Calculated properties

| Compound | Symmetry | Case | Functional | c-axis κl at T = 300 K obtained by solving the BTE at the HSE06 level [W/(m·K)] |
|---|---|---|---|---|
| Os2GeP2S | Pm | temperature: 300 | hybrid DFT (HSE06) | 35.66 |